## vacuum-separated Hf0.5Zr0.5O2 (-111) slab containing 6 cation layers and constructed from the monoclinic structure (space group P21/c), Hf and Zr in alternate planes, bare, doped with 1 Ge for Hf per 44 Å² cell, dopants in the second cation layer
LDA on r2SCAN+rVV10 geometries results
remark: not checked against measurements
solution energy (taking up rutile GeO2 and giving off monoclinic HfO2): 1.040 eV per Ge
change on doping in the vacuum-level step (face near the dopants minus far face): -0.09 eV